Calculated properties

At the r²SCAN level, ScMn6Al2Ge4 (P-6m2) (spins alternating (0001) planes) (remark: doubtful: it includes the strain energy of another functional's geometry) shows an energy relative to the FM-initialized state of 70.49 meV per Mn atom.